Calculations on NpSc3Cs4Se8 [#166] with r2SCAN+rVV10 yield a 5p-projected electron count per Cs site in the occupied bands of 6.0, an occupied Cs 5p band centre relative to the VBM of -9.86 eV, a 3d-projected electron count per Sc site in the occupied bands of 1.6, a 6d-projected electron count per Np site in the occupied bands of 2.0, a 5f-projected electron count per Np site in the occupied bands of 4.2 and an occupied Np 5f band centre relative to the VBM of -0.52 eV.

Calculations on Hg2Ba5Sb4O2 [#12] with r2SCAN+rVV10 yield a Ba–O nearest-neighbor distance of 2.55 Å and a Hg–Sb nearest-neighbor distance of 2.80 Å.

With r2SCAN+U, we obtain for NaMo2O13P3 [#2] an average Bader volume per Na atom of 10.2 Å^3, an average Bader volume per Mo atom of 9.8 Å^3, an average Bader volume per P atom of 2.8 Å^3 and an average Bader volume per O atom of 16.1 Å^3.

With r2SCAN+rVV10, we obtain for the 121Sb Mössbauer effect in BiYbCa2Na3Sb2 [#38] a chemical isomer shift of antimony with respect to InSb of 1.51 mm/s, a Sb quadrupole coupling constant of -1.10 mm/s, an antimony electric field gradient (Vzz) of 2.52 ×10²¹ V/m² and an asymmetry parameter η of the Sb EFG tensor of 0.56.

With r²SCAN, we obtain for Zn2TaMg [#123] a Ta NQCC (absolute value) of 1429 MHz, a highest-frequency Ta NQR line of 306 MHz, a zinc electric field gradient (Vzz) of -0.38 ×10²¹ V/m², an asymmetry parameter η of the Zn EFG tensor of 0.00, a Zn NQCC (absolute value) of 1.12 MHz and a highest-frequency Zn NQR line of 0.336 MHz.

With r2SCAN+rVV10, we obtain for Ba8PN2 [#12] a modulus of rigidity (G) of 2.8 GPa, a tensile modulus of 7.6 GPa, a Poisson coefficient of 0.33, a density of 3.35 g/cc, a modulus of hydrostatic compression of 7.5 GPa and a universal anisotropy index A^U of 1.6.

Calculations on Cs2PdBi2 [Cmcm] with r2SCAN shifted to the HSE06 gap+SOC yield a long-wavelength refractive index of 3.26, a high-frequency relative permittivity of 10.6, a real refractive index (589 nm) of 2.52, a birefringence Δn at long wavelengths of 0.350, a refractive-index anisotropy at 589 nm of 0.986 and a photon energy hν at the 1 per micron onset of direct absorption of 1.15 eV.

Calculations on Li2IrF6 [P42/mnm] with HSE yield a theoretical bandgap energy of 2.03 eV.